Crystal  System  Functional  Remark  Result
aluminum on the gallium site with added fluorine near the interface of a-HfO2 on a-InGaZnO4  1.0 Å into the a-InGaZnO4 from interface 1  hybrid DFT (HSE06)  one site in one model; the passivant doesn't stay bonded at the defect; this method missed its lab check  A_iso(17O) of the atom with the highest spin population, q = 0 -58.9 MHz
α-phase Al2O3(0001) surface after hydroxylation, with an areal density of bridging OH of 15.3 nm⁻²  reaction O-H* + Ni(iPr-amd)2 → O-Ni(iPr-amd)* + HiPr-amd (first ligand exchange; iPr-amd = N,N'-diisopropylacetamidinato), lateral cell area of 1.37 nm²  r2SCAN+rVV10  -  r(Ni-O), bond formed, in the product geometry 1.88 angstrom
surface reaction CHC(O)CHC(O)O* + O* ⟶ CC(O)CHC(O)O* + OH* on the Pt(111) slab  -  optB88-vdW//rev-vdW-DF2  not checked against measurements  reaction energy E_rxn, non-interacting separate adsorbates 0.14 eV
an extra Ga atom in amorphous Al3O3N  charge 0, mean over cells' lowest sites  PBEsol on r2SCAN geometries  not checked against measurements; a learned potential made the glass; charge or spin leaves the guest in some cells  solution energy relative to bulk Ga 2.41 eV; solution energy relative to an isolated Ga atom -0.65 eV